coherent, periodic (111) multilayer of perovskite-phase BaTiO3 and BaZrO3, 1:1 cation layers per repeat, no external stress by HSE06 on r2SCAN+rVV10 geometries (remark: not checked against measurements) => formation energy relative to 0.5 perovskite BaTiO3 + 0.5 perovskite BaZrO3 0.2 meV per formula unit
fluorinated bixbyite In2O3(111), F areal density 3.4 × 10¹⁴ cm⁻², ligand transfer F* + GaCl3 → Cl* + GaFCl2, which hands Cl to a top In atom (originally bonded to 3 O and 3 F), simulation cell with a 1.78 nm² cross-section parallel to the surface by rev-vdW-DF2//r2SCAN+rVV10 (remark: r2SCAN+rVV10 missed its lab check on barriers; a higher saddle may lie on the way; a more strongly bound state lies off this path; the reagent may bind far more strongly at the surface's O) => effective barrier including desorption, defined as the largest rise from any state to a later state 1.82 eV
amorphous phase of In-Ga-Zn-O with 5:1:6 cation stoichiometry, O atom (bonded to 1 Ga and 2 Zn; 3.59 Å from the defect) at an O vacancy (charge +2; the missing O was bonded to 4 Zn; nearest metals Zn at 2.5 Å, Zn at 2.6 Å, Zn at 2.6 Å, Zn at 2.9 Å and Zn at 3.0 Å) by LAK on r2SCAN geometries (remark: such values missed their lab check; a learned potential made the glass) => nuclear quadrupole coupling constant C_Q of ¹⁷O 5.48 MHz
α-cristobalite SiO2(101) slab bearing 4.9 single silanols (≡Si-OH) per square nanometer of surface, band of the antisymmetric C-H stretch of CH3 bonded to Al (4 modes per cell) at the reacting site after the step Hf-O-H* + AlMe3 → Hf-O-AlMe2* + CH4 (earlier: HfCl4 binds at O-H and loses Cl as HCl, then H2O replaces the grafted group's Cl with OH, releasing HCl (three times)), cell covering 1.6 square nanometres by GGA-PBEsol (remark: the product may have lower forms) => mean internuclear distance r of the bonds taking part in the stretch 1.105 Å
hafnium silicate (space group I41/amd), P-N pair (P_Si–N_O), charge -1, spin 1/2, about C1 symmetry, nucleus: P with 3 O at 1.55 to 1.58 Å and 1 N at 1.56 Å, part of the defect, 3.65 Å from the atom with the most spin by HSE (remark: this charge is never the stable one; the isotropic part lacks core polarization) => smallest-magnitude principal value of the ³¹P hyperfine tensor -0.66 MHz, ³¹P A-tensor principal component of second-largest magnitude 0.75 MHz, ³¹P principal hyperfine coupling constant (largest in magnitude) 10.1 MHz
amorphous phase of In-Ga-Zn-O with 2:1:1 cation stoichiometry, Zn atom (bonded to 6 O; 3.72 Å from the defect) at an O vacancy with one H 2.2 Å away (charge -1; as H on metal; the missing O was bonded to 1 In and 2 Ga; the metals nearest to the vacant site are Ga at 1.0 Å, Ga at 1.8 Å, In at 2.7 Å, In at 3.0 Å and Zn at 3.4 Å) by r²SCAN (remark: not checked against measurements; a learned potential made the glass; metals trap two of the electrons, and in HSE06 such forms are almost never as stable as charge +1; without the cell's charged background, about 0.2 eV higher per unit of positive charge; with the core hole its sign may differ) => Zn 1s XPS binding energy shift (initial-state approximation) referenced to the mean of all Zn sites in the defect-free film -0.23 eV, defect-induced initial-state shift in the Zn 1s binding energy of the same atom 0.15 eV
gaseous MoClBr4, name: tetrabromochloromolybdenum by G0W0@ωB97X-D3(BJ)//ωB97X-D3(BJ) (remark: not checked against measurements) => IE of occupied level 13, numbered from the top with degenerate levels merged 13.9 eV, IE of occupied level 14, numbered from the top with degenerate levels merged 14.9 eV, IE of occupied level 15, numbered from the top with degenerate levels merged 23.9 eV, IE of occupied level 16, numbered from the top with degenerate levels merged 24.5 eV, IE of occupied level 17, numbered from the top with degenerate levels merged 26.1 eV
amorphous phase of In-Ga-Zn-O with 3:2:1 cation stoichiometry, O atom (bonded to 2 In, 1 Ga and 1 Zn at 1.89 to 2.28 Å), pristine structure from quench run 5 by LAK on r2SCAN geometries (remark: such values missed their lab check; a learned potential made the glass) => nuclear quadrupole coupling constant C_Q of ¹⁷O -2.46 MHz
SiCl4 adsorbed on Si-terminated MnP-type RhSi(011) (axes b < a < c) precovered with 3.8 CH2CHCH2 per nm², 1.58 nm² of surface per periodic cell by rev-vdW-DF2 (remark: the layer rearranges into a lower form than its reference) => net atoms-in-molecules (AIM) charge of the adsorbate -0.01 e, work function shift upon adsorption -0.02 eV, maximum harmonic vibrational wavenumber of the adsorbate 592 1/cm
the reaction Hf(cyclo[C(CH2)CHCHCHCH])(MeCp)* → Hf(MeCp)* + cyclo[C(CH2)CHCHCHCH]* on Hf/N-terminated HfN(100) by harmonic transition-state theory on rev-vdW-DF2 (remark: this method missed its lab check on barriers; an adsorbate's ring lies on the surface, and has nearly left its metal; the barrier may be far too high, as the path may not begin at the reactant's lowest pose; DFT didn't follow the whole path) => log10 of the forward rate constant in s⁻¹ at 200 °C -3.2, log10 of the forward rate constant in s⁻¹ at 300 °C -0.4, log10 of the forward rate constant in s⁻¹ at 400 °C 1.6
Cu2Al3 (space group P-3m1), free-standing (0001) nanofilm (thickness 2 nm), atomic layers: 20, termination: Al on Cu (both surfaces), as-cut outer layer spacing: 0.95 Å, temperature: 300 K, current direction: [11-20], projection: atomic spheres by r²SCAN (remark: magnetic here, unlike the bulk, perhaps spuriously; another spin state competes) => G_layer/G_total (ballistic, layer 1 from the top, Al) 5.7 %, G_layer/G_total (ballistic, layer 2 from the top, Cu) 9.2 %, G_layer/G_total (ballistic, layer 3 from the top, Al) 2.6 %, G_layer/G_total (ballistic, layer 4 from the top, Cu) 8.1 %, G_layer/G_total (ballistic, layer 5 from the top, Al) 3.1 %, G_layer/G_total (ballistic, layer 6 from the top, Al) 2.5 %
breakup of surface-bound Rh(CH2CHCH2)(CO)2 into adsorbed Rh(CO)2 and CH2CHCH2 fragments on the (211) face of rhodium already carrying 7.5 CO per square nanometer, 1.07 nm² of surface per periodic cell by rev-vdW-DF2 (remark: the layer rearranges into a higher form than its reference, and a lower one may exist) => stretched Rh-C bond length in the TS geometry (bond breaking) 2.54 Å, magnitude of the imaginary frequency at the transition state in the rigid-slab approximation 105 1/cm, net Bader charge on the adsorbate in the activated complex 0.10 e, ZPVE correction to the forward barrier height -0.02 eV